Computed values

amorphous InGaZnO4 of low density (4.75 g/cm³), mean spectrum of 8 random O atoms, defect-free, quenched sample 3, 1 eV broadening, energy scale calibrated to ZnO's measured peak
functional: r2SCAN with half a core hole
remark: not checked against measurements; a learned potential made the glass
peak photoabsorption cross section in the single-peaked O K-edge spectrum: 0.97 Mb